{"compound": "substrate-free Hf0.5Zr0.5O2 film with a thickness of 16 cation layers, cut parallel to the (101) plane of the polar Pca21 crystal", "system": "P ∥ c, alternating Hf/Zr planes, unpassivated", "method": "r2SCAN+rVV10", "remark": "this method missed its lab check; it may have no barrier to the lower form; only metastable", "expansion (+) or contraction (−) of the 9–10 cation layer spacing relative to bulk (numbering starts at the face the polarization points toward) [%]": 0.8, "expansion (+) or contraction (−) of the 10–11 cation layer spacing relative to bulk (numbering starts at the face the polarization points toward) [%]": 1.1, "expansion (+) or contraction (−) of the 11–12 cation layer spacing relative to bulk (numbering starts at the face the polarization points toward) [%]": 2.0, "expansion (+) or contraction (−) of the 12–13 cation layer spacing relative to bulk (numbering starts at the face the polarization points toward) [%]": -0.5}